First-principles data

Within DFT (LDA), F6NO2P (space group C2/m, #12) is found to have an E_form of -2.09 eV per atom.